DFT results

hydroxylated (-111) surface of monoclinic ZrO2, with 4.5 bridging OH groups per nm², reaction HfCpCl3 → Hf(C5H5)Cl2* + Cl* (HfCpCl3 = trichloro(cyclopentadienyl)hafnium), A = 1.33 nm² per cell by r2SCAN+rVV10 -> q_Bader of the reacting Zr atom at the transition state 2.67 e, q_Bader of the reacting O atom at the transition state -1.29 e, q_Bader of the reacting Hf atom at the transition state 2.45 e, q_Bader of the reacting Cl atom at the transition state -0.77 e